AuCuGa (No. 156) was studied in HSE06, where its formation energy equals -0.11 eV per atom.

SrAcAlO4 (No. 107) was studied in r2SCAN+D4 (remark: doubtful: it includes the strain energy of another functional's geometry), where its formation energy equals -3.47 eV per atom.

Within HSE06, Hf4ZrN4 (No. 87) is found to have a formation energy of -1.63 eV per atom.

Within PBEsol, K2SrO2 (P-3m1) is found to have a formation energy of -1.70 eV per atom.